DFT results

formula; space group; case; functional; remark; result
CsSnI2Cl; P4/mmm; -; optB88-vdW; -; bulk modulus 19 GPa
KNO3 phase IV(010); -; 5.3 Å film; PBEsol+D3; -; theoretical band gap 3.19 eV
AlSb; R-3m; ultrathin sheet, 1 layer; rev-vdW-DF2; doubtful: two programs disagree under rev-vdW-DF2; cleavage energy 0.49 J/m^2
PbSnSe2Te; R3m; -; r2SCAN+rVV10+SOC; -; average DOS within approximately ±0.2 eV of the Fermi level 0.314 states/eV per atom